PET-OMat-S (machine-learned potential) predicts that ordered Cd0.75Zn0.25Se0.5Te0.5 (space group R3m) has a c44 of 13.39 GPa, a Voigt-Reuss-Hill Poisson ratio ν_VRH of 0.331, a longitudinal sound velocity vl (polycrystalline) of 3.362 km s⁻¹, a speed of sound (shear waves, polycrystal) of 1.692 km s⁻¹ and a Debye temperature from elastic constants of 179.1 K.
DFT-PBEsol predicts that SnSrBa2O (space group P4/mmm) has a bulk modulus B0 of 44 GPa.
DFT-HSE06 predicts that NbPt (space group P4/mmm) has a Debye temperature from elastic constants of 395.1 K.
DFT-r2SCAN gives AgPtNiZn (space group I-4m2) (on the lattice of MgPtNiZn) a D(E) averaged from about 0.2 eV below to about 0.2 eV above EF of 0.468 states/eV per atom, a mean Fermi velocity ⟨vF⟩ of 5.807 10⁵ m/s, a spin polarization near the Fermi level of -15.75 %, a largest on-site spin moment of 0.114 Bohr magnetons, a Drude plasma energy ħω_p averaged over directions of 6.232 eV and a free-carrier plasma energy in the ab plane of 5.854 eV.
PET-OMAD-S (machine-learned potential) gives rhombohedral Al4C3 ((10-10) in-plane biaxial strain of -1%) a Tr(κL)/3 at 300 K of 22.02 W m-1 K-1, a lattice thermal conductivity κ⊥ (normal to c) at 300 K of 24.28 W m-1 K-1, a κph ∥ c at 300 K of 17.52 W m-1 K-1 and an isotopically pure lattice thermal conductivity κ_pure at 300 K, averaged over x, y and z of 22.07 W m-1 K-1.
PET-OMAD-S (machine-learned potential) gives ordered W0.5Mo0.5Si0.5Ge1.5 (space group Amm2) a formation enthalpy of -0.22 eV/atom.
DFT-r2SCAN gives ordered Ta5Mo0.5W0.5 (space group C2/m) (under biaxial strain of +1.5% in the (001) plane, other dimensions fixed) (remark: without LO-TO splitting) a highest phonon wavenumber at q = 0 (without LO–TO splitting) of 196 1/cm.
DFT-PBEsol gives PdBaTe (space group P-6m2) a formation enthalpy of -1.20 eV/atom.
DFT-PBEsol predicts that AlNi2Mg (space group P4/mmm) has a D(E) averaged from about 0.2 eV below to about 0.2 eV above EF of 0.541 states/eV per atom, a mean Fermi velocity ⟨vF⟩ of 5.204 10⁵ m/s, a G_Hill of 56.94 GPa, an E_VRH of 149.6 GPa, a c11 of 252.4 GPa and a c12 of 33.85 GPa.
GFN1-xTB (tight binding) predicts that ordered W0.25Mo0.75S2 (space group P-6m2) (shear strain of +1.12% between the [1-100] and [0001] directions) (remark: doubtful: it relaxed to a cell whose proportions differ from the given one's by over 8%) has a calculated direct band gap of 0.885 eV.
PBEsol+DMFT gives MoNbCN (space group R3m) (5 GPa) a largest screened d-shell local moment in the paramagnetic phase of 0.089 Bohr magnetons, a max. instantaneous d moment of 1.731 Bohr magnetons and a mass enhancement m*/m of 1.121.
DFT-PBEsol gives Al2ZnPtLa (space group I4mm) a c33 of 147.1 GPa, a c44 of 49.13 GPa, a Drude plasma energy ħω_p averaged over directions of 4.649 eV, a free-carrier plasma energy in the ab plane of 5.016 eV, a c-axis Drude plasma frequency of 3.811 eV and a ρ0λ averaged over transport directions of 13.22 10⁻¹⁶ Ω m².
DFT-r2SCAN predicts that MnWV2Ta2 (space group P4mm) has a lowest optical-branch frequency at the BZ center (negative for an imaginary mode) of 60.96 1/cm.
DFT-r2SCAN gives Au4Al3 (space group I4/mmm) a lattice parameter a of 3.475 angstrom, a cell parameter along the c axis of 19.10 angstrom, a mass density of 12.51 g/cm3, an average nearest-neighbor distance ⟨dNN⟩ of 2.626 angstrom, a minimum distance from Al to its nearest neighbors of 2.589 angstrom and a maximum first-shell Al–neighbour separation r_max of 2.996 angstrom.
DFT-PBEsol predicts that PbGe4 (space group R3m) has a volume of 26.2 A^3/atom.
DFT-PBEsol gives Al3PtWTi (space group Amm2) (under uniaxial strain of -3% in the [010] direction, other dimensions fixed) (remark: without LO-TO splitting) a highest phonon wavenumber at q = 0 (without LO–TO splitting) of 391 1/cm.